First-principles data

At the PET-OMAD-S+D3(BJ) (machine-learned potential) level, ScAl2N3 (space group Cmc21) shows a lattice thermal conductivity (κxx + κyy + κzz)/3 at 300 K of 58.04 W/(m·K) and a directionally averaged lattice thermal conductivity at 300 K without isotope scattering of 58.07 W/(m·K).